DFT results

Within optB88-vdW, Pb4Cd2Se5Te (P-3m1) is found to have a θD^el of 190.3 K.